{"compound": "Re₂S₃Se", "space_group": "Pm", "method": "PBE+D3(BJ)", "mean atomic volume [Å^3/atom]": 18}